DFT results

## FeCu2F9 (space group No. 164)
r2SCAN+U results
bulk modulus K: 116 GPa

## Pd2BaGe (space group No. 59)
r2SCAN+rVV10 results
bulk modulus K: 64 GPa

## Sr2LuBiO6 (space group P21/c)
DFT-r2SCAN results
bulk modulus K: 135 GPa

## Sr3LaSi8 (space group P-4m2)
DFT-r2SCAN results
bulk modulus K: 64 GPa

## Hf2Se (space group Pnnm)
r2SCAN+rVV10 results
bulk modulus K: 137 GPa

## CaY2O4 (space group Fd-3m)
DFT-r2SCAN results
bulk modulus K: 120 GPa

## Nb14ZnLi12O42 (space group No. 1)
DFT-r2SCAN results
bulk modulus K: 117 GPa

## Y2Ge (space group Cmcm)
DFT-PBEsol results
bulk modulus K: 60 GPa